- TiGeO₄ in #65: r2SCAN meta-GGA heat of formation -2.60 eV per atom
- CdZnS2 in R3m: PET-OMat-S (machine-learned potential) stiffness matrix element C44 21.00 GPa, ν (Hill average) 0.321, polycrystalline longitudinal sound velocity 4.561 km/s, transverse sound velocity v_t of the polycrystalline aggregate 2.344 km/s, θ_D from elastic constants 274.5 K
- SnGeS2Se2 in Pm, +1.6% uniaxial strain along [001]: PBE+D3(BJ) ΔE vs. the undeformed cell 1.912 meV atom⁻¹, tension-positive uniaxial stress 1.697 GPa
- Cd8S5Se3 in P3m1: GGA-PBEsol heat of formation -0.61 eV per atom